Within r²SCAN, BaAgAu<sub>2</sub>Ga (space group I-4m2) is found to have an average Bader charge of Ba of 1.36 e, an average Bader charge of Ag of -0.05 e, an average Bader charge of Au of -0.82 e and an average Bader charge of Ga of 0.33 e.
Within r²SCAN, Hf6CrBi2 (space group P-62m) is found to have an absolute value of eQV_zz/h at the bismuth nucleus of 8.38 MHz and a highest Bi NQR frequency of 1.40 MHz.
Ca5Ge5Si2 (space group C2/m) was studied in r²SCAN, where its resistivity × MFP, worst axis equals 52.7 ×10⁻¹⁶ Ω m².
SbBr3 (space group Pnma) was studied in r²SCAN, where its r2SCAN E<sub>g</sub> w/o SOC equals 3.28 eV.
Co<sub>2</sub>Ni<sub>5</sub>Pt (space group Immm) was studied in r²SCAN, where its average volume per atom equals 11.3 Å3/atom.
Within r2SCAN+rVV10 shifted to the HSE06 gap, AgAlTe<sub>2</sub> (space group I-42d) is found to have a refractive index for 589 nm light polarised normal to the c axis of 3.06 and a refractive index along the c axis at 589 nm of 3.08.
K<sub>3</sub>Ce<sub>2</sub>NpSe<sub>6</sub> (space group C2/m) was studied in r2SCAN+rVV10 shifted to the HSE06 gap, where its refractive index n for 589 nm light polarised normal to (001) equals 2.16, its n<sub>a</sub>(589 nm) equals 2.45 and its refractive index at 589 nm for light polarized along b equals 2.45.
Yb2CuGe4O12 (space group P-1) was studied in r2SCAN+U, where its Bader volume averaged over Yb sites equals 12.4 Å^3, its Bader volume averaged over Cu sites equals 10.5 Å^3, its Bader volume averaged over Ge sites equals 7.8 Å^3 and its Bader volume averaged over O sites equals 15.0 Å^3.
InGa3O6 (space group Cm) was studied in r²SCAN, where its C11 equals 177 GPa, its C12 equals 71.1 GPa, its C13 equals 79.0 GPa, its C22 equals 236 GPa, its C23 equals 50.1 GPa and its C33 equals 194 GPa.
Zr<sub>2</sub>NbC<sub>3</sub> (space group Pnma) was studied in r²SCAN (remark: metallic, and in good metals electrons carry most of the heat), where its electronic thermal conductivity from the Wiedemann–Franz law at 300 K equals 23 W/(m·K), its Pugh's ratio B/G equals 1.34, its v<sub>l</sub> equals 8.59 km s⁻¹, its shear sound velocity equals 5.26 km s⁻¹, its average acoustic velocity equals 5.80 km s⁻¹, its Debye characteristic temperature equals 746 K and its minimum lattice thermal conductivity equals 2.0 W/(m·K).
Within r2SCAN shifted to the HSE06 gap, CrPaS<sub>4</sub> (space group C2/c) is found to have a long-wavelength refractive index of 2.77, an optical dielectric constant of 7.69, an index of refraction at 589 nm of 3.15, a zero-frequency electronic birefringence Δn(0) of 0.284, a birefringence Δn at 589 nm of 0.414 and a direct optical absorption onset E<sub>onset</sub> at 1 μm⁻¹ of 2.29 eV.
Within r²SCAN, MnPt<sub>2</sub>Cu (space group I4/mmm) is found to have a density of states at the Fermi level of 0.38 per eV per atom.
Within r²SCAN, LaY2Mg3 (space group P4/mmm) is found to have a density of states at the Fermi level of 1.27 per eV per atom.
Rb<sub>3</sub>Nd<sub>2</sub>YO<sub>6</sub> (space group C2/m) was studied in r2SCAN shifted to the HSE06 gap (remark: 4f levels left out), where its direct optical absorption onset E<sub>onset</sub> at 1 μm⁻¹ equals 5.00 eV, its calculated absorption threshold measured from the band-gap energy equals 0.09 eV, its direct optical absorption onset E<sub>onset</sub> at 10 μm⁻¹ equals 5.38 eV, its direct absorption coefficient at 589 nm equals 0.00 per μm and its ideal solar cell efficiency η (thickness L = 0.5 μm, direct absorption) equals 0.0 %.
Within r2SCAN+rVV10, K<sub>5</sub>O<sub>2</sub>Cl<sub>2</sub> (space group C2/m) is found to have an enthalpy of formation of -1.61 eV atom⁻¹.
InCrTeO<sub>6</sub> (space group P-31c) was studied in HSE, where its largest sphere-integrated Cr moment magnitude equals 2.44 Bohr magnetons.